First-principles data

Within HSEsol, Mn4OsGe (Cmmm) is found to have a calculated band gap of 0.00 eV. The V$_\text{Ag}^{×}$ defect in Pt$_{3}$AgZn$_{2}$ (P4/mmm) (24-atom cell) was studied in PBEsol, where its density of states within about 0.4 eV of the Fermi level equals 0.346 states/eV per atom. Within PBEsol, the (11$\bar{2}$0) surface of NiAs-type titanium(II) selenide (P6$_{3}$/mmc) (5.0 Å film) is found to have a calculated band gap of 0.00 eV. The Ag$_\text{Cu}^{×}$ defect in AgCu$_{2}$ (Fd$\bar{3}$m) (48-atom cell, Cu-rich) was studied in HSE06 (remark: doubtful: it includes the strain energy of another functional's geometry), where its formation energy equals 0.38 eV. RuAl2 (Fddd) was studied in HSE06, where its volume equals 13.6 Å³ per atom. Within rev-vdW-DF2, the V$_\text{Ga}^{×}$ defect (next to 1 In and 3 Se) in ordered In$_{0.5}$Ga$_{0.5}$Se$_{0.5}$Te$_{0.5}$ (R3m) (32-atom cell, from the pure elements) is found to have a formation energy of 2.02 eV. The Bi$_\text{Cd}$ defect (next to 3 S and 1 Se) in ordered Mg$_{0.25}$Cd$_{0.75}$S$_{0.75}$Se$_{0.25}$ (P1) (1 in 12) was studied in LDA (remark: doubtful: it includes the strain energy of another functional's geometry), where its substitution energy equals 2.26 eV. Within r²SCAN, the V$_\text{Pd}^{×}$ defect (site 3 of 4) in PtPd$_{9}$Bi$_{2}$ (P4/mmm) (24-atom cell, from the pure elements) is found to have a formation energy of 0.60 eV. A slab model of the (100) surface of BeCN$_{2}$ (about 9 Å thick (on the ordered crystal's own axes), with Si for the outermost C) was studied in PBEsol, where its mean distance to the nearest neighbour equals 1.426 Å, its height between the outermost atoms equals 8.591 Å and its distance from a replaced site to the nearest atom of the rest of the film equals 1.568 Å. Within r²SCAN, the As$_\text{Ge}$ defect in Hf$_{3}$Ta$_{2}$Ge$_{3}$ (P6$_{3}$/mcm) (1 in 12) is found to have a substitution energy of -0.11 eV. Within SG4, the (11$\bar{2}$0) surface of Rb$_{2}$K$_{2}$CdP$_{2}$ (R$\bar{3}$m) (5.8 Å film) is found to have an ionization potential of 1.84 eV. NaBa2RuO6 (Fm-3m) was studied in r²SCAN, where its volume equals 14.0 Å³ per atom. Within PBEsol, BaTa2S6 (C2/m) is found to have a formation energy of -1.13 eV per atom. Within HSE06, the (100) surface of CaIrGa$_{3}$ (I4mm) (6.3 Å film) (remark: doubtful: it includes the strain energy of another functional's geometry) is found to have a surface energy of 1.04 J/m². Within HSE06, a (001) film of MoCo2 (about 8 Å thick ({0001} on the underlying hexagonal axes), with Ru for the outermost Co) is found to have a work function of 5.16 eV. A sheet of NbTe2 was studied in r²SCAN, where its work function equals 5.16 eV. Within BLYP, the Ir$_\text{i}^{×}$ defect in La$_{7}$Ir$_{3}$ (P6$_{3}$mc) (40-atom cell, Ir-rich) (remark: doubtful: it includes the strain energy of another functional's geometry) is found to have a formation energy of -0.70 eV. The (010) surface of B$_{3}$PAsSb (Cm) (3.4 Å film) was studied in HSE06, where its ionization potential equals 5.87 eV. Within PBEsol, ordered Ba$_{0.5}$Sr$_{0.5}$MnF$_{6}$ (R$\bar{3}$m) is found to have an energy of mixing from SrMnF6 and BaMnF6 in the R-3m structure of 0.337 meV/atom, a Poisson's ratio (Hill average) of 0.314, a longitudinal speed of sound in a polycrystal of 4.576 km/s, a transverse speed of sound in a polycrystal of 2.383 km/s and an elastic Debye temperature of 338.4 K. Within PBEsol, the Hf$_\text{Ta}$ defect in ordered Ta$_{0.5}$Nb$_{0.5}$VN$_{2}$ (P$\bar{6}$m2) (1 in 4) is found to have a density of states within about 0.4 eV of the Fermi level of 0.357 states/eV per atom. Within PET-OMat-S (machine-learned potential), the (10$\bar{1}$1) surface of IrPt (R$\bar{3}$m) (9.5 Å film) is found to have a surface energy of 2.04 J/m². Pt$_{2}$NiAg (P4/mmm) was studied in EAM (force field) (remark: without LO-TO splitting), where its highest zone-center phonon frequency equals 243 cm⁻¹. The V$_\text{N}^{×}$ defect (site 1 of 3) in In$_{5}$N$_{3}$P$_{2}$ (R3m) (30-atom cell) was studied in LDA, where its density of states within about 0.4 eV of the Fermi level equals 0.162 states/eV per atom. The (010) surface of MgRuIn2 (Cmcm) (10.5 Å film) was studied in r²SCAN, where its surface energy equals 0.77 J/m².